Q: What does HSE06 on r2SCAN geometries give for an H atom (neighbours Ga at 1.59 Å (which has 3 O), Zn at 1.88 Å (4 O); nearest O at 2.59 and 2.79 Å) at an O vacancy holding one H (charge -1; as H on metal; the missing O was bonded to 1 In, 1 Ga and 1 Zn; nearest metals Ga at 1.8 Å, Zn at 2.1 Å, In at 2.6 Å, Zn at 2.7 Å and Zn at 3.3 Å) in amorphous InGaZnO4 (remark: such values missed their lab check, which had only other elements; a learned potential made the glass; it may ionize in a larger cell; metals trap two of the electrons, and in HSE06 such forms are almost never as stable as charge +1; includes a lasting rearrangement of the glass)?
A: The NQCC C_Q for ²H is 0.076 MHz and the ηQ is 0.27.